Calculated properties

Task: estimate the PBE0-D3(BJ) on r2SCAN+rVV10 geometries result for the reaction Nb-O + CH3OH → Nb-OCH3 + H-O of one molecule with one Nb-O bond in non-crystalline Nb2O5 (at one 2.05 Å bond picked as typical, with the attacked Nb bonded to 7 O, and the leaving O to 2 Nb at an angle of 110° to the bond) (remark: a learned potential made the glass; the attacked bond doesn't fully break).
Answer: theoretical Eg (Γ point, TS) 4.80 eV and theoretical HOMO–LUMO gap of the product cell at Γ 4.54 eV

Q: What does binary-encounter-Bethe (BEB) theory on G0W0 levels//ωB97X-D3(BJ) give for gaseous Ru(allyl)(CO) (name: (allyl)(carbonyl)ruthenium) (remark: not checked against measurements)?
A: The maximum total ionisation cross section by electron impact is 18.8 Å² and the electron energy at which the ionization cross section peaks is 74 eV.

Q: What does r2SCAN+rVV10 + harmonic transition-state theory on rescaled r2SCAN geometries and vibrations give for interstitial P (P(i)) diffusion in tungsten silicide WSi2 (I4/mmm, No. 139) (on the way P takes a site of Si and pushes that atom out, in the fastest direction, along [001], under 1 bar of P2, as if the solution stayed dilute and no compound formed) (remark: not checked against measurements; reaching this path from the most stable site may cost more)?
A: The log₁₀ of the permeability Φ (atoms m⁻¹ s⁻¹) at 100 °C is -73.7, the log₁₀ of the permeability Φ (atoms m⁻¹ s⁻¹) at 400 °C is -32.7 and the log₁₀ of the permeability Φ (atoms m⁻¹ s⁻¹) at 800 °C is -13.6.

Q: What does r2SCAN+rVV10 give for one lithium atom on an unsupported 1T-TiS2 monolayer with two sulfur vacancies, one on each side, at the closest possible distance (at the transition state for passing through)?
A: The nearest-neighbor Li–S distance is 2.55 angstrom.

Q: What does RPBE on r2SCAN geometries give for a Mn(Si) center in iridium silicide IrSi (Pnma, No. 62) (remark: not checked against measurements)?
A: The dissolution energy of Mn with elemental bulk Mn and Si as reference states is 2.02 eV.

Q: What does PBEsol on HSE06 geometries give for the (Ga(Al) + H(i)) complex in θ-Al2O3 (C2/m, No. 12) (charge 0, spin 1/2, on the Al site with 4 O at a mean 1.77 Å, about C1 symmetry, nucleus: O with 1 H at 1.49 Å and 3 Al at 1.79 to 1.93 Å, 1.49 Å from the atom with the most spin) (remark: this charge is never the stable one)?
A: The ¹⁷O isotropic hyperfine coupling constant is -127 MHz, the axial component of the ¹⁷O hyperfine tensor, (A∥ − A_iso)/2 is -29.5 MHz, the ¹⁷O NQCC is 0.65 MHz and the ∫(ρ↑ − ρ↓) dV over the atom's Voronoi cell is 0.185 electrons.

Q: What does RPBE//r2SCAN+rVV10 give for the etch step (*Ge)(*Si)(*SiH)GeF + HF(g) → (*Ge)(*SiH)GeF2 + *SiH (HF breaking the Ge-Si back bond) on H-covered Si0.5Ge0.5(100) surface (2×1, 1 H on each dimer atom) (at the Ge that starts bonded to F at 1.77, Si at 2.40, Si at 2.46 and Ge at 2.44 Å, whose 2.40 Å bond breaks, 1.22 nm² cell) (remark: r2SCAN+rVV10 missed its lab check on barriers; one random arrangement of the alloy)?
A: The activation barrier relative to the adsorbed reactants is 1.79 eV, the E(TS) − E(separated reactants) is 1.61 eV and the ΔE‡_rev is 1.34 eV.

Task: estimate the r2SCAN+rVV10//rev-vdW-DF2 result for the sublimation reaction 2 BeCl2(s) → Be2Cl4(g) (framework structure, space group I41/acd, 16 formula units per primitive cell) (remark: the same calculation in rev-vdW-DF2 missed its lab check on differences between like compounds).
Answer: electronic energy change on sublimation (no vibrational terms) 171.1 kJ mol⁻¹ and Δ_subH at 298 K 167.2 kJ mol⁻¹